First-principles data

Task: estimate the DFT (PBEsol) result for SrPb<sub>3</sub>S<sub>4</sub> in R-3m (uniaxial strain ∥ [1-100]: +0.5%) (remark: doubtful).
Answer: static dielectric constant ε<sub>0</sub> 61.6

Task: estimate the DFT (PBEsol) result for TaRu2Pt in C2/m.
Answer: calculated E<sub>gap</sub> 0.00 eV